Computed values

At the DFT-PBEsol level, ordered Ga₀.₂Al₀.₈As₀.₈Sb₀.₂ (Imm2, orthorhombic) (+1.5% biaxial strain in (001), no Poisson relaxation) shows a hole mass (harmonic mean over directions) of 0.187 m_e, an energy relative to the unstrained cell of 4.863 meV/atom and a mean in-plane stress, positive in tension of 2.145 GPa.

According to DFT (r2SCAN), LiBi intermetallic (P6₃/mmc, hexagonal) has a mean Fermi velocity of 6.793 10⁵ m/s.

At the hybrid DFT (HSE06) level, Mg₂Ge₂BiSb₃ (C2, monoclinic) shows a volume of 32 Å³/atom.

At the DFT (r2SCAN) level, Sr₂CuZn₂Sb₃ (strontium copper zinc antimonide) (P6₃/mmc, hexagonal) (1.5 GPa) shows a lattice constant a of 4.485 Å, a lattice constant c of 23.98 Å, a density of 5.842 g/cm³, a mean distance to the nearest neighbour of 2.818 Å, a shortest distance from Zn to its first shell of neighbours of 2.689 Å and a longest distance from Zn to its first shell of neighbours of 2.767 Å.

According to DFT (r2SCAN), Ba₂VO₄ (barium vanadium oxide) (I4/mmm, tetragonal) has a lowest optical phonon at the zone centre (negative if imaginary) of -104.1 cm⁻¹.

According to DFT-PBEsol, Be₂Si₂NAs₃ (C2, monoclinic) has a theoretical band gap of 0.6 eV.

According to PET-MAD-S 1.6 (machine-learned potential), SnGe3Pb6 (Imm2) has a shear modulus (Hill average) of 16.71 GPa, a Young's modulus (Hill average) of 44.07 GPa, a Poisson's ratio (Hill average) of 0.319, a longitudinal speed of sound in a polycrystal of 2.896 km/s, a transverse speed of sound in a polycrystal of 1.492 km/s and an elastic Debye temperature of 152.1 K.

According to DFT (LDA), V₄Cd₅O₁₂ (vanadium cadmium oxide) (C2/c, monoclinic) has a density of states within about 0.4 eV of the Fermi level of 0.596 states/eV per atom, a spin polarisation near the Fermi level of 89.89 % and a largest spin moment on one atom of 1.578 μB.

According to DFT-PBEsol, TiFe₂B₄ (titanium iron boride) (Immm, orthorhombic) (lattice fixed to that of TiIr₂B₄) has a spin polarisation near the Fermi level of -56.95 % and a largest spin moment on one atom of 1.577 μB.

At the AM05 level, Hf₃TaMn₄ intermetallic (P4/mmm, tetragonal) (remark: doubtful: it includes the strain energy of another functional's geometry) shows a formation energy of -0.2 eV/atom.

At the DFT (r2SCAN) level, Ba₂Ta₃O₈ (barium tantalum oxide) (C2/m, monoclinic) shows a density of 7.729 g/cm³, a mean distance to the nearest neighbour of 2.117 Å, a lattice constant a of 12.55 Å, a lattice constant b of 6.519 Å, a lattice constant c of 5.259 Å and a β of the conventional cell of 109.2 °.

At the DFT-PBEsol level, MgAg2MnO4 (P2/m) (-2.25% biaxial strain in the (001) plane) shows a net magnetic moment of 0.4 μB/atom.